A calcium-on-germanium substitution in GeSi$_3$ [P$\bar{4}$m2] (alloy with an ordered atomic arrangement) was studied in r2SCAN with HSE06 band edges (remark: a charge may not be stable; this method missed its lab check), where its E(−/2−) - E$_{VBM}$ equals 0.83 eV and its E$_{CBM}$ - E(−/2−) equals 0.09 eV. an Pd atom at an interstitial site inside a suspended 2H-WSe$_2$ monolayer was studied in r2SCAN+rVV10+SOC (remark: the same atoms are lower as another defect; such values missed their lab check), where its E(2+/+) - E$_{VBM}$ equals -0.62 eV, its E$_{CBM}$ - E(2+/+) equals 2.03 eV, its position of the +2/+1 defect transition level relative to E$_{vac}$ equals -5.71 eV, its E(+/0) - E$_{VBM}$ equals 0.28 eV, its E$_{CBM}$ - E(+/0) equals 1.13 eV and its position of the +1/0 defect transition level relative to E$_{vac}$ equals -4.81 eV. Within HSE06, an interstitial carbon atom in monoclinic HfO$_2$ [P2$_1$/c] (ground-state configuration in each charge state) (remark: not checked against measurements) is found to have an E(2+/+) - E$_{VBM}$ of 3.57 eV, a shift per unit pressure of the (+2/+1) defect level measured from the valence band edge, E$_T$ − E$_V$ of -13 meV/GPa and a pressure coefficient of the depth of the (+2/+1) charge transition level below the conduction band edge of 14 meV/GPa. A mercury-on-silicon substitution in zinc-blende SiGe (atomically ordered alloy, net magnetization 3 μB/cell (q = +1), 2 μB/cell (q = 0)) was studied in r2SCAN (remark: the spin is unsure; a lower electronic state was found; one charge would lose its carrier to a band; this method missed its lab check), where its E(+/0) - E$_{VBM}$ equals -0.13 eV and its E$_{CBM}$ - E(+/0) equals 0.90 eV. A nitrogen-on-oxygen substitution in rutile SnO$_2$ [P4$_2$/mnm] was studied in r2SCAN with HSE06 band edges (remark: the host's gap may be too narrow; the carriers probably lie mostly on the host's atoms; this method missed its lab check), where its E(0/−) - E$_{VBM}$ equals 2.59 eV and its E$_{CBM}$ - E(0/−) equals 0.26 eV. Within r2SCAN with HSE06 band edges, interstitial Cu in ZrSiO4 [I41/amd] (remark: a lower state may be missing; less sure for a partly filled d or f shell; the carriers may be the host's own; an unsure finite-size correction; the host's gap may be too narrow) is found to have an E(3+/2+) - E$_{VBM}$ of 0.51 eV and an E$_{CBM}$ - E(3+/2+) of 5.94 eV. Within HSE06, Ni on Ga's site in β-Ga2O3 [C2/m] (in its lowest form at each charge) (remark: not checked against measurements) is found to have an E(+/0) - E$_{VBM}$ of 1.03 eV, a shift per unit pressure of the (+1/0) defect level measured from the valence band edge, E$_T$ − E$_V$ of 18 meV/GPa and a pressure coefficient of the depth of the (+1/0) charge transition level below the conduction band edge of 28 meV/GPa. Within HISS, Zn on La's site in hexagonal La2O3 [P-3m1] (net spin 0 μB at charge -1 and 1 μB at charge -2) (remark: one charge is never the lowest (negative U); the host itself traps this carrier about as well; this method missed its lab check) is found to have an E(−/2−) - E$_{VBM}$ of 5.62 eV and an E$_{CBM}$ - E(−/2−) of 0.27 eV. A boron-on-titanium substitution in rutile TiO$_2$ [P4$_2$/mnm] was studied in r2SCAN with HSE06 band edges (remark: the host's gap is unsure; the carriers probably lie mostly on the host's atoms; this method missed its lab check), where its E(3+/−) - E$_{VBM}$ equals 0.76 eV and its E$_{CBM}$ - E(3+/−) equals 2.62 eV. An interstitial iron atom in C [Fd$\bar{3}$m] was studied in G0W0@r2SCAN + r2SCAN relaxation energies (remark: a lower state may be missing; less sure for a partly filled d or f shell; the host's gap may be too narrow; not converged with the cell's size; not checked against measurements), where its E(−/2−) - E$_{VBM}$ equals 5.19 eV. Within dielectric-dependent range-separated hybrid r2SCAN, Ta_Zr in free-standing monolayer 1T-ZrSe$_2$ (remark: such values missed their lab check) is found to have an E(+/0) - E$_{VBM}$ of 1.12 eV, an E$_{CBM}$ - E(+/0) of 0.71 eV, a position of the +1/0 defect transition level relative to E$_{vac}$ of -5.38 eV, an E(0/−) - E$_{VBM}$ of 1.47 eV, an E$_{CBM}$ - E(0/−) of 0.35 eV and a position of the 0/-1 defect transition level relative to E$_{vac}$ of -5.03 eV. Within DD-RSH-CAM + a hydrogenic model with r2SCAN's band mass, an interstitial lithium atom in periclase (MgO) (remark: a lower state may be missing; the host's gap may be too wide; this method missed its lab check) is found to have an E(+/0) - E$_{VBM}$ of 8.47 eV and an E$_{CBM}$ - E(+/0) of 0.05 eV.